Simulation summary

Ca3 O8 Ru2 Sr1 [No. 45]
functional: DFT-r2SCAN
shortest Ru–O distance: 1.93 Å
shortest Ca–O distance: 2.25 Å
shortest Sr–O distance: 2.40 Å

Ce3 Ni1 Si3 [No. 44]
functional: DFT-r2SCAN
cerium 5d occupation number per atom: 2.3
E_F-referenced center of mass of the occupied Ce 5d partial DOS: -2.10 eV
cerium 4f occupation number per atom: 1.1
E_F-referenced center of mass of the occupied Ce 4f partial DOS: -0.43 eV
nickel 3d occupation number per atom: 8.8
E_F-referenced center of mass of the occupied Ni 3d partial DOS: -2.14 eV

Co6 In1 La12 [No. 204]
functional: DFT-r2SCAN
plasma frequency ω_p: 1.71 eV
root-mean-square Fermi velocity: 1.90 ×10⁵ m/s
λ × ρ_0: 35.5 ×10⁻¹⁶ Ω m²
spin polarization P of the electric current: 5 %

MgZr2Ga2 [P4/mbm]
functional: DFT-r2SCAN
average net Bader charge per Mg atom: 1.45 e
average net Bader charge per Zr atom: 1.15 e
average net Bader charge per Ga atom: -1.87 e